First-principles data

## K₂PtP₂O₈ [P-3, no. 147]
HSE results
theoretical E_g (direct): 4.15 eV
theoretical E_gap with SO coupling: 4.15 eV
theoretical lowest direct energy gap with spin–orbit effects: 4.15 eV